Within r2SCAN+U, Cs2RbPuCl6 [P21/c] is found to have a mean Bader basin volume (Cs) of 41.0 Å³, a mean Bader basin volume (Rb) of 28.3 Å³, a mean Bader basin volume (Pu) of 20.4 Å³ and a mean Bader basin volume (Cl) of 38.2 Å³. monoclinic Ca1 O8 P2 W1 [C2/m] was studied in r2SCAN+U, where its electron density of states mass equals 23 m_e, its effective density of conduction states at 300 K equals 2.7e+21 per cm³, its distance to the next conduction band of its spin equals 0.98 eV, its hole mass equals 7.6 m_e, its hole density of states mass equals 6.2 m_e and its effective density of valence states at 300 K equals 3.9e+20 per cm³. As measured, ZnSnAs2 (I-42d) has a transverse speed of sound of 2.49 km/s and a Debye temperature of 271 K (from data near 4 K, thermal conductivity). Within r2SCAN+rVV10, chalcopyrite ZnSnAs2 [I-42d] is found to have a bulk over shear modulus of 1.82, a longitudinal sound speed of 4.50 km/s, a transverse sound speed of 2.53 km/s, a mean sound speed of 2.82 km/s, a Debye temperature of 287 K and a minimum lattice thermal conductivity of 0.62 W/(m K). monoclinic S6 Sn1 Te2 [C2/m] was studied in r2SCAN+rVV10, where its electrons per atom (filled shells, Sn 5s) equals 1.2, its band centre from the valence band top (filled shells, Sn 5s) equals -8.39 eV, its electrons per atom (filled shells, Sn 5p) equals 2.0, its electrons per atom (filled shells, Te 5s) equals 2.0, its band centre from the valence band top (filled shells, Te 5s) equals -11.31 eV and its electrons per atom (filled shells, Te 5p) equals 3.0. Rh5Zn2Sn [I4/mmm] was studied in DFT (r2SCAN), where its volume equals 14.2 Å³ per atom. Within DFT (r2SCAN), Sc4RuRh3 [Pmmm] is found to have a wavelength (dip in reflectance) of 430 nm and a reflectance (dip in reflectance) of 34 %. Within DFT (r2SCAN), rhombohedral O12 Rb2 U3 Zr1 [R-3m] is found to have an electrons per atom (filled shells, Zr 4d) of 1.7, a band centre from the valence band top (filled shells, Zr 4d) of -3.13 eV, an electrons per atom (filled shells, O 2p) of 4.6 and a band centre from the valence band top (filled shells, O 2p) of -2.04 eV. Na2ThUN4 [P2/m] was studied in DFT (r2SCAN), where its hole mass (at 15° from c) equals 0.53 m_e, its hole mass (along b) equals 2.0 m_e and its hole mass (at 15° from the normal to the bc plane) equals 6.4 m_e.